{"compound": "orthorhombic Ba2SrPd", "space_group": "No. 71", "method": "r²SCAN", "DOS near E_F (about ±0.4 eV) [states/eV per atom]": 0.746}